Crystal	Space group	Functional	Result
C15H12Au2Cl6N4	P-1	r²SCAN+rVV10	C–H nearest-neighbor distance 1.08 angstrom; C–N nearest-neighbor distance 1.33 angstrom; smallest nitrogen–nitrogen separation d_min 1.36 angstrom; smallest carbon–carbon separation d_min 1.38 angstrom; Au–N nearest-neighbor distance 2.04 angstrom; Au–Cl nearest-neighbor distance 2.27 angstrom
FePd5Al2	Pbam	DFT-r2SCAN	avg. Bader vol. (Fe) 10.5 Å3; avg. Bader vol. (Pd) 18.0 Å3; avg. Bader vol. (Al) 6.9 Å3
NiPt9Ga2	P4/mmm	DFT-r2SCAN	resistivity–mean free path product along the worst axis 17.4 ×10⁻¹⁶ Ω m²
Sr5Al3F19	I4/m	DFT-r2SCAN	calculated E_g (direct) 7.97 eV